Computed values

compound & space group & system & functional & remark & result \\
\hline
gas-phase electron-impact dissociative ionization e + IrO$_{2}$Br$_{2}$ → IrOBr$_{2}$⁺ + O + 2e & - & - & B2GP-PLYP-D3(BJ)//ωB97X-D3(BJ) & not checked against measurements; spin-contaminated & minimum energy thermochemically required for the reaction at 0 K 12.22 eV \\
gas-phase dissociative electron attachment e⁻ + AlMe2(OiPr) → AlMe(OiPr) + CH3⁻ & - & - & r2SCAN-D4//ωB97X-D3(BJ) & not checked against measurements & minimum energy thermochemically required for the reaction at 0 K 3.37 eV \\
gas-phase dissociation InH2Et → InH2 + C2H5 & - & - & B2GP-PLYP-D3(BJ)//ωB97X-D3(BJ) & not checked against measurements & bond dissociation energy (BDE) at 0 K 2.48 eV \\
non-crystalline InGaZnO$_{4}$ & - & O atom (neighbours Ga at 1.85 Å (which has 4 O), Ga at 1.86 Å (4 O), Zn at 2.00 Å (4 O); 2.83 Å from the defect) at an O vacancy (charge +2; the missing O was bonded to 1 In and 2 Ga; nearest metals In at 2.1 Å, Ga at 2.6 Å, Ga at 2.7 Å, Ga at 2.8 Å and Zn at 3.0 Å) & r2SCAN & not checked against measurements; a learned potential made the glass; includes a lasting rearrangement of the glass; without the cell's charged background, about 0.2 eV higher per unit of positive charge; with the core hole its sign may differ & initial-state O 1s binding energy relative to the average for oxygen in the defect-free film 0.23 eV; initial-state chemical shift of the O 1s XPS binding energy from the same atom's defect-free value -0.67 eV \\
amorphous mixed oxide of indium, gallium and zinc in the atomic proportions 1:1:2 & - & Zn atom (bonded to 4 O at 1.91 to 2.08 Å), quenched structure 3, no defects & HSE06 on r2SCAN geometries & such values missed their lab check; a learned potential made the glass; the sign means little, as η is near 1 & ⁶⁷Zn quadrupolar coupling constant C_Q 18.5 MHz \\
amorphous SiO2 with 4.1 Si-CH3 per nm² & - & etch step (*O)3Si(CH3) + HF(g) + NH3(g) → (*O)3SiF + CH4(g) + NH3(g) (HF replacing CH3, with NH3 as the proton's relay), at the Si that starts bonded to O at 1.62, O at 1.64, O at 1.67 and C at 1.85 Å, whose 1.85 Å bond breaks, 1.45 nm² cell & HSE06-D3(BJ)//r2SCAN+rVV10 & not checked against measurements; one patch of a glass that a learned potential made; one site of one small amorphous model & co-adsorption energy of the two reactant molecules (negative if bound) -1.06 eV \\
Co & Fm$\bar{3}$m, No. 225 & pair of substitutional manganese atoms on the Co sublattice, 108-site supercell, 2.60 Å apart, on lattice sites 2.48 Å apart, sharing 4 host neighbours, parallel moments & PBEsol on rescaled r2SCAN geometries & the same calculation in r2SCAN missed its lab check on indium's pairs in Cu and Ag & E$_{bind}$ (> 0 attractive, < 0 repulsive) -0.041 eV \\
breakdown of Al(CH$_{3}$)Cl already adsorbed on nickel (111) into AlCl* and CH$_{3}$* & - & - & RPBE//rev-vdW-DF2 & this method puts whole depositions too far uphill & reaction energy with each species adsorbed separately 0.02 eV \\